DFT results

According to r²SCAN ΔSCF on r²SCAN+rVV10 geometries, a surface Ta atom (bonded to H and 5 N; 0.5 Å below the adsorbate-free surface's top heavy atom) beside reacted HCl (split into Cl (on Ta) and H (on Ta)) on bare, distorted (100) surface of cubic TaN (coverage 0.65 per nm²) (remark: its lab check passed, but had no case like this; the thin slab distorts; the surface is metastable, as it has a lower form; the slab is probably too thin, so it may be 0.4 eV off; other products may be lower) has a core-level Ta 4f7/2 binding-energy shift (relative to the substrate's own line) of -0.26 eV, an initial-state part of the Ta 4f7/2 shift (relative to the substrate's own line) of -0.41 eV and a final-state (screening) part of the Ta 4f7/2 shift (relative to the substrate's own line) of 0.15 eV.